Formula; Case; Method; Remark; Undoped-host energy of the Γ–Z conduction valley 0.33 of the way from Γ toward Z, measured from the CBM [eV]; Change upon doping in the energy offset from the CBM of the conduction valley at fractional position 0.33 on the path from Γ to Z [eV]
Si₃Ge in the P-4m2 structure with 1.04% substitution of Si by Sb (3.8×10²⁰ cm⁻³); ordered alloy, neutral dopants (periodic supercell), site neighbored by 2 Si and 2 Ge, pristine r2SCAN lattice, site symmetry mm2, spin-orbit coupling excluded; LAK on r²SCAN geometries; "not checked against measurements; another form is close in energy, and other methods may prefer it"; 0.156; 0.001